Q: What does vdW-DF-cx give for ordered Mg₀.₅Zn₀.₅O (P3m1, No. 156)?
A: The V/N is 12 Å3/atom.

Task: estimate the HSE06 hybrid DFT result for CdPb₄Te₅ (I4/mmm, No. 139).
Answer: V/N 33 Å3/atom

Task: estimate the N12 result for AsGaInN (R3m, No. 160) (-3% isotropic strain within the (0001) plane).
Answer: V/N 18 Å3/atom

Q: What does r2SCAN+D3(BJ) give for Cl₂FOP (P2₁/c, No. 14) (pressure: 6 GPa)?
A: The V/N is 16 Å3/atom.

Q: What does DFT-LDA give for Na2InGaSe4 (I-4)?
A: The V/N is 27 Å3/atom.

Task: estimate the DFT (PBEsol) result for Mo₆Ta₂TiZr (Amm2, No. 38) (-1% isotropic strain within the (001) plane).
Answer: V/N 16 Å3/atom

Task: estimate the optPBE-vdW result for Ag₂KPSe₄ (I4̄2m, No. 121).
Answer: V/N 27 Å3/atom

Q: What does PET-MAD-S 1.6+D3(BJ) (machine-learned potential) give for AlGaPSb (P4̄m2, No. 115) (pressure: 1.5 GPa)?
A: The V/N is 24 Å3/atom.